Simulation summary

## trigonal ScGeSb₃Te₇ (P3m1), point defect Ge_Te× (site 2 of 7), 36-atom supercell
r2SCAN meta-GGA results
total spin moment ms of the cell: 0.001 μB
largest local spin magnetic moment μ_spin: 0.000 μB

## orthorhombic ordered Sn₀.₅Ge₀.₅Te (Fdd2), (100) slab, 19.4-Å-thick slab
DFT (PBEsol) results
electron affinity χ: 4.28 eV